B20 PtGa, compare: structure by LDA against the same structure → LDA energy above the lower-energy polymorph in the trial report -14 meV atom⁻¹
Th2N2Te (P-3m1, No. 164), compare: structure by LDA against the same structure → LDA energy above the lower-energy polymorph in the trial report 78 meV atom⁻¹